| Compound | Case | Method | Remark | Initial-state contribution to the Ga 1s binding energy shift from the average over Ga atoms in the defect-free film [eV] | Initial-state Ga 1s core-level shift (CLS) from the same atom's binding energy in the pristine structure [eV] |
|---|---|---|---|---|---|
| amorphous InGaZnO4 (cooled at 3 K/ps) | Ga atom (with a share of the trapped electrons; neighbours O at 1.85, 1.89 and 1.91 Å; nearest metal Ga at 2.57 Å; 1.72 Å from the defect) at an O vacancy (charge 0; the missing O was bonded to 1 In and 2 Ga; nearest metals Ga at 1.5 Å, Ga at 1.7 Å, In at 2.4 Å, In at 3.2 Å and Ga at 3.6 Å) | DFT (r2SCAN) | not checked against measurements; a learned potential made the glass; with the core hole its sign may differ | 0.30 | 0.27 |